- AlN (aluminium nitride), iridium substitutional on aluminum, defects with charge -1 and 3 unpaired electrons, no phonon scattering by free carriers, mean over crystal directions: HSE06 (partly with r²SCAN force constants) + T-matrix and Boltzmann transport (remark: the same calculation in r2SCAN missed its lab check on dopants that give free carriers; the defect's scattering is probably a little low; leaves out scattering by the defect's spin or reorientation) threshold defect concentration (lowering the lattice thermal conductivity at 300 K by 10%) 1.9e+18 cm⁻³, threshold defect concentration (lowering the lattice thermal conductivity at 300 K by 50%) 4.3e+19 cm⁻³
- cubic Y2O3 [Ia-3], Ca on Y's site next to F on O's site, in its lowest form at each charge: DD-r²SCAN (remark: not checked against measurements) relaxation volume (charge 0) 2.3 Å³, slope of the formation energy with tensile biaxial strain in the (001) plane (charge 0, minimum over orientations) -31 meV/%, slope of the formation energy with tensile biaxial strain in the (001) plane (charge 0, maximum over orientations) -16 meV/%, slope of the formation energy with tensile strain under uniaxial stress along [110] (charge 0, minimum over orientations) -14 meV/%, slope of the formation energy with tensile strain under uniaxial stress along [110] (charge 0, maximum over orientations) -3 meV/%
- NH2 adsorbates on η2-CuAl(001) with Al/Cu termination, b < c < a axis convention, 1.23 nm² surface supercell: rev-vdW-DF2 (remark: the surface itself rearranges) work function (4.1 per nm²) 3.01 eV, mean Bader charge per adsorbate (4.1 per nm²) -0.87 e, work function (5.7 per nm²) 2.62 eV, mean Bader charge per adsorbate (5.7 per nm²) -0.90 e, work function (8.1 per nm²) 2.69 eV, mean Bader charge per adsorbate (8.1 per nm²) -0.85 e
- the product complex of the gas-phase ligand exchange WH2Cl4 + SiH4 → WH3Cl3 + SiH3Cl, singlet: PBE0-D3(BJ)//ωB97X-D3(BJ) (ωB97X-V for some structures) (remark: not checked against measurements) enthalpy at 298 K relative to the separated reactants -56.2 kJ/mol
- gas-phase DEA channel BCl2(NiPr2) + e⁻ → BCl2 + NiPr2⁻: PBE0-D3(BJ)//ωB97X-D3(BJ) (remark: not checked against measurements) thermochemical threshold energy at 0 K 4.41 eV
- bixbyite indium sesquioxide [No. 206], gallium substitutional on indium paired with a nitrogen substitutional on oxygen, charge +2, spin 1/2, on the In site with 6 O at a mean 2.19 Å, about C1 symmetry, nucleus: In with 5 O at 2.10 to 2.17 Å, 3.04 Å from the atom with the most spin: HSE06 (remark: the isotropic part lacks core polarization) principal ¹¹⁵In hyperfine value (smallest in size) -15.4 MHz, principal ¹¹⁵In hyperfine value (middle in size) -26.3 MHz, principal ¹¹⁵In hyperfine value (largest in size) -27.3 MHz
- beta-Ga2O3 [C2/m], Li on Ga's site next to interstitial Li, charge 0, spin 1/2, on the Ga site with 4 O at a mean 1.84 Å, about C1 symmetry, nucleus: Ga with 4 O at 1.81 to 1.88 Å, 1.88 Å from the atom with the most spin: DD-PBE0 on HSE06 geometries (remark: a lower, rearranged state exists; the isotropic part lacks core polarization) isotropic ⁶⁹Ga hyperfine coupling a -79.2 MHz, axial ⁶⁹Ga hyperfine coupling b (A∥ = a + 2b) 1.41 MHz
- amorphous oxide with a metal composition of In:Ga:Zn = 2:3:1, O atom (bonded to 1 In and 2 Ga; 3.40 Å from the defect) at an O vacancy holding one H (charge -1; as H on metal; the missing O was bonded to 1 In, 2 Ga and 1 Zn; nearest metals In at 1.6 Å, Ga at 2.0 Å, Ga at 2.1 Å, Zn at 2.7 Å and Ga at 3.5 Å): HSE06 on r²SCAN geometries (remark: such values missed their lab check; a learned potential made the glass; it may ionize in a larger cell; metals trap two of the electrons, and in HSE06 such forms are almost never as stable as charge +1) quadrupole coupling C_Q of ¹⁷O 5.01 MHz